r2SCAN gives Zn2Pd5Sc in I4/mmm a mean Bader atomic volume of scandium of 10.1 Å3, a mean Bader atomic volume of palladium of 17.4 Å3 and a mean Bader atomic volume of zinc of 11.0 Å3.
r2SCAN gives RhBiTe in Pmn21 a mean Bader atomic volume of bismuth of 26.3 Å3, a mean Bader atomic volume of rhodium of 19.3 Å3 and a mean Bader atomic volume of tellurium of 28.0 Å3.
r2SCAN predicts that PtNi6Co5 in Cmmm has a mean Bader atomic volume of cobalt of 10.4 Å3, a mean Bader atomic volume of nickel of 10.7 Å3 and a mean Bader atomic volume of platinum of 16.6 Å3.
r2SCAN gives GaRh2Y4 in R-3m a mean Bader atomic volume of yttrium of 17.2 Å3, a mean Bader atomic volume of rhodium of 34.7 Å3 and a mean Bader atomic volume of gallium of 24.9 Å3.